Tl4As (P4/nbm) was studied in r2SCAN+rVV10, where its N(EF) with SOC equals 0.38 per eV per atom.

Within r²SCAN, Ni9Hf2Mg (P4/mmm) is found to have a N(EF) with SOC of 0.40 per eV per atom and a cohesion energy calculated with SO coupling of 4.91 eV per atom.

Within r²SCAN, Pt3MnLa2As4 (P-4m2) is found to have a N(EF) with SOC of 0.35 per eV per atom.

Within r²SCAN, ZnAu2Ba5 (I4/mcm) is found to have a N(EF) with SOC of 0.81 per eV per atom.